the samarium silver arsenide SmAgAs2 [P4/nmm, no. 129] was studied in DFT (r2SCAN), where its (ρλ)_max (worst transport axis) equals 382 ×10⁻¹⁶ Ω m².

Within DFT (r2SCAN), the sodium lithium chromium selenide NaLiCr2Se4 [Imma, no. 74] is found to have an E_above_hull of 32 meV per atom, an E_coh per atom of 3.55 eV per atom and a crystallographic density Dx of 4.80 g/cm³.